DFT results

HfSnS2Se2, sheet by LDA (remark: doubtful: it includes the strain energy of another functional's geometry) → ΔE_mix vs. isostructural 2D HfSSe and 2D SnSSe 41.34 meV per atom